DFT results

crystal & space group & system & method & remark & formation energy E$_f$ [eV] \\
\hline
Ga4As3Sb & Pmm2 & neutral As vacancy (site 2 of 2), 32-atom cell, from the pure elements & HSE06 hybrid DFT & doubtful: it includes the strain energy of another functional's geometry & 3.61 \\
Al$_4$AsInP$_4$ & Imm2 & neutral indium antisite on the aluminum site ($\mathrm{In_{Al}}$) (site 3 of 4), 30-atom cell, from the pure elements & PET-OMat-S (machine-learned potential) & - & 0.78 \\
CoGe$_2$IrLa & I$\bar{4}$m2 & neutral lanthanum antisite on the iridium site ($\mathrm{La_{Ir}}$), 25-atom cell, from the pure elements & r2SCAN meta-GGA & - & 3.47 \\
B$_4$FeHf & Cmmm & neutral iron antisite on the boron site ($\mathrm{Fe_{B}}$) (site 1 of 3), 24-atom cell, from the pure elements & rMS-RPBEl & doubtful: it includes the strain energy of another functional's geometry & 3.53 \\
GeHf$_2$O$_8$Si & Cmmm & neutral interstitial hydrogen atom ($\mathrm{H_{i}}$), 24-atom cell, from the pure elements & MACE-MPA-0 (machine-learned potential) & - & -0.19 \\
Au$_3$Ba$_2$Ga$_4$Ge & P$\bar{4}$m2 & neutral germanium antisite on the gold site ($\mathrm{Ge_{Au}}$) (4-fold site), 30-atom cell, from the pure elements & HSE06 hybrid DFT & doubtful: it includes the strain energy of another functional's geometry & 0.21 \\
InIr$_2$O$_6$ & P$\bar{3}$1m & neutral interstitial nitrogen atom ($\mathrm{N_{i}}$), 27-atom cell, from the pure elements & DFT-LDA & doubtful: it includes the strain energy of another functional's geometry & 1.65 \\
CaNi$_4$Sb$_2$ & P4$_2$/mnm & neutral calcium vacancy ($\mathrm{V_{Ca}}$), 28-atom cell, from the pure elements & r2SCAN meta-GGA & - & 2.16 \\
EuFe4Sb12 & Im-3 & neutral Fe-on-Sb antisite, 34-atom cell, from the pure elements & r2SCAN meta-GGA & not the ground state; doubtful & 1.92 \\
Sc$_3$Te$_4$ & Cmmm & neutral tellurium antisite on the scandium site ($\mathrm{Te_{Sc}}$) (site 2 of 2), 28-atom cell, Sc-rich & r2SCAN+SOC & doubtful: it includes the strain energy of another functional's geometry & 5.92 \\
Cu$_2$Ta$_3$ & I4/mmm & neutral tantalum vacancy ($\mathrm{V_{Ta}}$) (9-fold site), 25-atom cell, Cu-rich & optB86b-vdW & doubtful: it includes the strain energy of another functional's geometry & 2.71 \\
Al$_3$Co$_2$Pd & P4/mmm & neutral palladium vacancy ($\mathrm{V_{Pd}}$), 24-atom cell, from the pure elements & HSE06 hybrid DFT & doubtful: it includes the strain energy of another functional's geometry & 2.04 \\
Cd4HfSnO8 & P2/m & neutral O vacancy (next to 4 Cd and 1 Sn), 28-atom cell, from the pure elements & r2SCAN meta-GGA & - & 3.95 \\
ordered Ba$_{0.75}$Sr$_{0.25}$Mg$_2$ & P3m1 & neutral strontium antisite on the barium site ($\mathrm{Sr_{Ba}}$) (next to 3 Ba, 12 Mg and 1 Sr), 36-atom cell, from the pure elements & r2SCAN meta-GGA & - & -0.02 \\
ordered Sn$_{0.1875}$Ge$_{0.4375}$Si$_{0.375}$ & R3m & neutral silicon antisite on the germanium site ($\mathrm{Si_{Ge}}$) (site 4 of 7), 48-atom cell, from the pure elements & r2SCAN meta-GGA & - & 0.07 \\
YZn$_4$Zr & F$\bar{4}$3m & neutral yttrium vacancy ($\mathrm{V_{Y}}$), 24-atom cell, from the pure elements & PET-OMat-S (machine-learned potential) & - & 2.08 \\
Sc6PtSn2 & P31m & neutral Sc vacancy (14-fold site), 27-atom cell, from the pure elements & DFT (PBEsol) & - & 2.16 \\
CuPt$_2$W & P4/mmm & neutral tungsten antisite on the copper site ($\mathrm{W_{Cu}}$), 32-atom cell, from the pure elements & DFT (PBEsol) & - & 1.28 \\
BiIn$_5$Mg$_2$ & Pbam & neutral indium vacancy ($\mathrm{V_{In}}$) (site 1 of 3), 32-atom cell, from the pure elements & r2SCAN meta-GGA & - & 0.17 \\
ordered HfSe$_{1.25}$Te$_{0.75}$ & Pm & neutral native tellurium interstitial ($\mathrm{Te_{i}}$), 24-atom cell, from the pure elements & r2SCAN+D3(BJ)+SOC & doubtful: it includes the strain energy of another functional's geometry & 2.73 \\
CaYTeSe & R3m & neutral Y-on-Te antisite, 28-atom cell, from the pure elements & r2SCAN meta-GGA & - & 6.73 \\
Fe$_3$Ni$_4$Pt & Pmmm & neutral nickel antisite on the platinum site ($\mathrm{Ni_{Pt}}$), 32-atom cell, from the pure elements & r2SCAN meta-GGA & - & 0.16 \\
C$_4$MoSi$_3$ & P1 & neutral carbon vacancy ($\mathrm{V_{C}}$) (site 2 of 4), 32-atom cell, from the pure elements & AM05 & doubtful: it includes the strain energy of another functional's geometry & 1.32 \\
AsGa$_5$N$_4$ & R3m & neutral nitrogen vacancy ($\mathrm{V_{N}}$) (site 4 of 4), 30-atom cell, from the pure elements & SOGGA & doubtful: it includes the strain energy of another functional's geometry & 1.35 \\
MoCuAl2 & Cmmm & neutral Al-on-Mo antisite, 32-atom cell, from the pure elements & HSE06 hybrid DFT & doubtful: it includes the strain energy of another functional's geometry & 0.31 \\
CuPdSn & I4/mmm & neutral copper antisite on the tin site ($\mathrm{Cu_{Sn}}$), 30-atom cell, from the pure elements & r2SCAN meta-GGA & - & 1.19 \\
Cu$_{13}$Pd$_2$ & P$\bar{1}$ & neutral copper vacancy ($\mathrm{V_{Cu}}$) (site 2 of 7), 30-atom cell, Cu-rich & DFT (PBEsol) & - & 1.25 \\
IrY$_8$Zn$_2$ & P$\bar{1}$ & neutral native iridium interstitial ($\mathrm{Ir_{i}}$), 33-atom cell, from the pure elements & DFT (PBEsol) & - & -1.13 \\
BaRhPt2Ga4 & R-3m & neutral Ga vacancy (13-fold site), 32-atom cell, from the pure elements & r2SCAN+SOC & doubtful: it includes the strain energy of another functional's geometry & 1.33 \\
Mo$_4$SSe$_5$Te$_2$ & P1 & neutral selenium vacancy ($\mathrm{V_{Se}}$) (site 3 of 5), 24-atom cell, from the pure elements & DFT-LDA & doubtful: it includes the strain energy of another functional's geometry & 3.46 \\
GeSi$_9$Sn$_2$ & Pmm2 & neutral germanium vacancy ($\mathrm{V_{Ge}}$), 48-atom cell, from the pure elements & HSE06 hybrid DFT & doubtful: it includes the strain energy of another functional's geometry & 2.19 \\
RbNaCuAs & P21/m & neutral As vacancy, 32-atom cell, from the pure elements & MACE-MPA-0 (machine-learned potential) & doubtful: it relaxed to a cell whose proportions differ from the given one's by over 8% & 2.77 \\